Simulation summary

Q: What does revPBE give for a 2D form of BiSbSTe<sub>2</sub> (-1% biaxial strain in its plane)?
A: The E(ε) − E(0) is 1.655 meV per atom and the average in-plane stress σ<sub>2D</sub> (+ tensile, − compressive) is -0.825 N/m.

Task: estimate the DFT-LDA result for trigonal Ge<sub>7</sub>Sn (P3m1) (+2% biaxial strain in the (0001) plane).
Answer: E(ε) − E(0) 8.350 meV per atom and mean in-plane stress (negative in compression) 2.805 GPa

Q: What does DFT (PBE) give for cubic CsO<sub>4</sub>Cl (+1.6% biaxial strain in the (001) plane)?
A: The E(ε) − E(0) is 0.152 meV per atom and the mean in-plane stress (negative in compression) is 0.319 GPa.

Task: estimate the WC result for tetragonal PbSnSeTe (P4/mmm) (+3.6% biaxial strain in the (001) plane).
Answer: E(ε) − E(0) 31.58 meV per atom and mean in-plane stress (negative in compression) 4.159 GPa

Q: What does MACE-MPA-0 (machine-learned potential) give for orthorhombic NaCoF<sub>4</sub> (Cmmm) (-1% biaxial strain in the (001) plane)?
A: The E(ε) − E(0) is 0.664 meV per atom and the mean in-plane stress (negative in compression) is -0.775 GPa.

Q: What does PET-OMAD-S (machine-learned potential) give for hexagonal Hf<sub>3</sub>Al<sub>3</sub>C<sub>5</sub> (P6<sub>3</sub>/mmc) (+0.5% biaxial strain in the (0001) plane)?
A: The E(ε) − E(0) is 0.863 meV per atom and the mean in-plane stress (negative in compression) is 2.338 GPa.

Q: What does DFT (PBEsol) give for cubic hafnium vanadate (Pa-3) (+2.4% biaxial strain in the (111) plane)?
A: The E(ε) − E(0) is 7.688 meV per atom and the mean in-plane stress (negative in compression) is 3.202 GPa.

Task: estimate the DFT (PBEsol) result for a 2D form of gallium monosulfide (-1.5% uniaxial strain in its plane, at right angles to a shortest lattice vector).
Answer: E(ε) − E(0) 1.835 meV per atom and σ<sub>2D</sub> (uniaxial, tensile positive) -1.304 N/m